First-principles data

| compound | symmetry | method | energy of formation [eV/atom] |
|---|---|---|---|
| Y2Re3Si5 | P4/mnc | DFT-r2SCAN | -0.63 |